Simulation summary

Formula & Space group & Theory & Result & experiment \\
\hline
praseodymium lutetium oxide PrLuO3 & Cmcm, #63 & DFT (r2SCAN) & density 8.58 g/cm³; energy above competing phases 50 meV/atom & - \\
TiCo2Si2 & I4/mmm & DFT (r2SCAN) & volume 12.6 Å³ per atom & - \\
HfTaGaC & R3m & DFT-PBEsol & formation energy -0.66 eV per atom & - \\
Nb5SiB4 & Pmmn, #59 & DFT-PBE & density 7.22 g/cm³; energy above competing phases 79 meV/atom; cohesive energy 7.14 eV/atom; states at Fermi level 0.30 per eV per atom & - \\
potassium tantalum sulfide KTaS3 & Pnma, #62 & DFT (r2SCAN) & formation energy -1.31 eV per atom & - \\
lithium beryllium arsenide LiBeAs & F-43m, #216 & hybrid DFT (HSE06) & theoretical least direct gap 3.65 eV; density 3.77 g/cm³; energy above competing phases 61 meV/atom & LiBeAs (ZrSiS type, P4/nmm): density 3.41 g/cm³ (single crystal) \\
rubidium manganese chloride RbMnCl4 & R-3, #148 & DFT (r2SCAN) & largest atomic moment 3.62 μB; magnetisation 0.28 T; lead of parallel spins over the best other order 59 meV per magnetic atom & - \\
potassium sodium manganese arsenide KNa2Mn3As3 & P4/nmm, #129 & DFT (r2SCAN) & formation energy -0.68 eV per atom & - \\
potassium nickel arsenide KNiAs & P4/nmm, #129 & DFT (r2SCAN) & density 4.35 g/cm³; energy above competing phases 61 meV/atom; cohesive energy 3.17 eV/atom; states at Fermi level 0.77 per eV per atom & - \\
SrCaAuIn7 & P4mm & DFT (r2SCAN) & net magnetic moment 0.00 μB per atom & - \\
LiH5TeO6 & P1, #1 & DFT (r2SCAN) & theoretical least direct gap 3.85 eV & - \\
Tl2Pt3Se4 & Immm & hybrid DFT (HSE06) & theoretical band gap 0.65 eV & - \\
Li2TiTeO6 & R3, #146 & DFT (r2SCAN) & shear modulus 110 GPa; Young's modulus 264 GPa & - \\
Y2Mg3Sb4 & P-3m1 & hybrid DFT (HSE06) & theoretical least direct gap 0.57 eV & - \\
manganese iron cobalt arsenide Mn5FeCo2As2 & P42/mmc, #131 & DFT (r2SCAN) & density 7.18 g/cm³; cohesive energy 3.81 eV/atom; states at Fermi level 0.39 per eV per atom & - \\
magnesium vanadium oxide MgV8O9 & C2/m, #12 & DFT (r2SCAN) & net magnetic moment 0.00 μB per atom & - \\
cesium thorium oxide Cs2ThO3 & C2/m, #12 & DFT (r2SCAN) & net magnetic moment 0.00 μB per atom & - \\
CuW3TeI5 & P-1, #2 & DFT (r2SCAN) & volume 32.6 Å³ per atom & - \\
Ag3NiTeF3 & P6322, #182 & DFT-PBE & largest atomic moment 1.63 μB; magnetisation 0.16 T; lead of parallel spins over the best other order 0.0 meV per magnetic atom & - \\
rubidium thallium lead telluride RbTlPbTe3 & Cmcm, #63 & r2SCAN+rVV10 & formation energy -0.58 eV per atom & - \\
Mo4FeNiB4 & P4/mnc & DFT (r2SCAN) & density 8.66 g/cm³; energy above competing phases 35 meV/atom; cohesive energy 6.10 eV/atom; states at Fermi level 0.44 per eV per atom & - \\
potassium copper fluoride K2CuF4 & P21/c, #14 & r2SCAN+rVV10 & density 3.31 g/cm³; energy above competing phases 38 meV/atom; cohesive energy 3.91 eV/atom & K2CuF4 (phase not stated): density 3.29 g/cm³ \\
hafnium osmium antimonide Hf2Os3Sb2 & R3m, #160 & rev-vdW-DF2 & density 15.01 g/cm³; energy above competing phases 146 meV/atom & - \\
NiRuSbO6 & P42nm, #102 & r2SCAN+U & largest atomic moment 1.62 μB; magnetisation 0.12 T; size of the spin polarisation at Fermi level 34 %; lead of parallel spins over the best other order -66.2 meV per magnetic atom & - \\